Formula & System & Theory & Remark & Middle-anion height above the mean metal plane at s = 2.07 Å [angstrom] & Middle-anion height above the mean metal plane at s = 2.39 Å [angstrom] & Middle-anion height above the mean metal plane at s = 2.63 Å [angstrom] \\
\hline
α-In$_{2}$Se$_{3}$-type monolayer In$_{2}$Se$_{2}$Te (Se-In-Te-In-Se, bottom to top) & uniform polarization reversal at fixed lattice, starting with the fourfold metal below and sixfold above, s is the path length over all atoms & r2SCAN+rVV10 & not checked against measurements & 0.12 & 0.04 & 0.00 \\